| Formula | Case | Functional | Remark | Result |
|---|---|---|---|---|
| bare monoclinic HfO2(-111) | Hf atom (in C6H18HfN3; bonded to 3 N, and to 3 O of the surface) of the adsorbed product of the step Hf(NMe2)4 → Hf(NMe2)3* + NMe2*, coverage 0.76 per nm² | HSE06 ΔSCF on r2SCAN+rVV10 geometries | not checked against measurements; the product may have lower forms; less sure for a transition metal in a compound | ΔBE(Hf 4f7/2) vs. Hf bound to 4 N in Hf(NMe2)4(g) 0.94 eV |
| low-cristobalite SiO₂ (101) facet terminated by single silanols at 4.9/nm² | Hf atom (in AlCl3HHfO2; bonded to O and 3 Cl, and to O of the surface) of the adsorbed product of the step Al-O-H* + HfCl4 → Al-O-HfCl3* + HCl (earlier: AlMe3 monomer binds at O-H and loses Me as CH4, then H2O replaces the grafted group's Me with OH, releasing CH4 (twice)), coverage 0.61 per nm² | HSE06 ΔSCF on r2SCAN+rVV10 geometries | not checked against measurements; the product may have lower forms; less sure for a transition metal in a compound | Hf 4f7/2 CLS relative to Hf coordinated to 4 Cl in an isolated HfCl₄ molecule -1.37 eV |